Simulation summary

At the HISS level, trigonal intermetallic BaPb2 [P-3m1, #164] (remark: without LO-TO splitting) shows a top zone-centre optical mode of 112 cm⁻¹. According to r2SCAN, B11 TiAg [P4/nmm, #129] (remark: without LO-TO splitting) has a top zone-centre optical mode of 302 cm⁻¹. According to TM, PtNi [R-3m] has a net spin moment of 0.51 μB per atom. As measured, PtNi (disordered, Fm-3m) has a saturation moment per atom of 0.25 μB (disordered, vibrating sample magnetometer). According to HSE06, rhombohedral Li3Ag3Sb2O8 [R3, #146] (remark: doubtful: it includes the strain energy of another functional's geometry) has an enthalpy of mixing ΔH_mix from the P-43n end members Ag3SbO4 and Li3SbO4 of 19.99 meV per atom. According to PET-OMat-S+D3(BJ) (machine-learned potential), tetragonal Cu2CdGeTe4 [I-42m, #121] (-0.8% [001] uniaxial strain) (remark: without LO-TO splitting) has a top zone-centre optical mode of 229 cm⁻¹. At the r2SCAN level, orthorhombic magnesium gallium tin nitride MgGa2SnN4 [Pmm2, #25] (remark: doubtful) shows a directionally averaged hole effective mass (harmonic mean) of 1.230 m_0. According to SOGGA, monoclinic Zn2Cd2SeS2Te [Cm, #8] has an average electron effective mass of 0.09 m_0. At the HSE06 level, orthorhombic W2SiC [Imm2, #44] shows a density of states N(E) averaged over approximately EF ± 0.4 eV of 0.213 states/eV per atom, a maximum zone-centre phonon frequency ω_max of the modelled cell of 623.1 cm⁻¹ and an enthalpy of mixing ΔH_mix from the P-6m2 end members WC and WSi of 448.2 meV per atom. At the rVV10 level, trigonal HfPtSSe3 [P3m1, #156] (ε_biax = +4.5% in the (0001) plane) shows an elastic strain energy of 40.32 meV per atom and a mean in-plane stress σ∥ (positive = tensile) of 5.824 GPa. According to HSE06, cubic barium hafnium tantalum oxide Ba2HfTaO6 [Fm-3m, #225] has a ΔHf of -3.17 eV per atom. At the LAK level, Ba2ScTaO6 [P4/mmm] (remark: doubtful) shows a directionally averaged hole effective mass (harmonic mean) of 0.891 m_0. At the SevenNet-l3i5 (machine-learned potential) level, AgBC4N4 [P-43m] (-2% uniaxial strain along [001]) shows an atomic volume of 19.4 Å3/atom.